Within LAK on r2SCAN geometries, an In atom (bonded to 4 O and 1 H; to 5 O without the defect; 2.12 Å from the defect) at interstitial H (charge -1; as H on metal; nearest metals Zn at 1.6 Å, In at 2.1 Å, Zn at 2.1 Å, Ga at 3.0 Å and In at 3.2 Å) in amorphous InGaZnO4 of low density (4.75 g/cm³) (remark: such values missed their lab check, which had only other elements; a learned potential made the glass; usually not the lowest form at this charge) is found to have a ¹¹⁵In C_Q of -160 MHz. Within HSE06 on r2SCAN geometries, an In atom (bonded to 5 O; 3.73 Å from the defect) at interstitial H (charge +1; as a hydroxyl; nearest metals In at 2.5 Å, In at 2.6 Å, In at 2.9 Å, In at 3.2 Å and Zn at 3.2 Å) in amorphous In-Zn oxide (In:Zn = 1:1) (remark: such values missed their lab check, which had only other elements; a learned potential made the glass; includes a lasting rearrangement of the glass) is found to have a ¹¹⁵In C_Q of 182 MHz. An In atom (bonded to 5 O; 3.16 Å from the defect) at an O vacancy (charge +2; the missing O was bonded to 4 In; nearest metals In at 2.1 Å, In at 2.3 Å, In at 2.7 Å, In at 2.9 Å and In at 3.2 Å) in amorphous In-Ga-Zn oxide (In:Ga:Zn = 10:1:1) was studied in HSE06 on r2SCAN geometries (remark: such values missed their lab check, which had only other elements; a learned potential made the glass), where its ¹¹⁵In C_Q equals 183 MHz.